## WPt3 [Pmmn]
r2SCAN meta-GGA results
Vzz at the W nucleus: 4.12 ×10²¹ V/m²
ηQ(W): 0.68

## CsF4 [P21/c]
r2SCAN meta-GGA results
enthalpy of formation: -1.26 eV per atom

## La6ZnSb2 [P-62m]
r2SCAN+rVV10 results
lanthanum 5d occupation number per atom: 2.3
La 5d-band center vs. EF (occupied states): -1.48 eV
lanthanum 4f occupation number per atom: 0.1
La 4f-band center vs. EF (occupied states): -1.18 eV
zinc 3d occupation number per atom: 9.9
Zn 3d-band center vs. EF (occupied states): -6.95 eV

## Cr4GaAlC2 [P-6m2]
r2SCAN meta-GGA results
normalized volume derivative of the magnetic moment, (V/M)(dM/dV): 1.88
modulus of hydrostatic compression: 163 GPa